Calculated properties

| compound | space group | functional | calculated minimum vertical gap between the valence and conduction bands [eV] | calculated E<sub>gap</sub> with SO coupling [eV] |
|---|---|---|---|---|
| TlBiHg2Br4 | Cm | r2SCAN+rVV10 | 1.44 | 0.16 |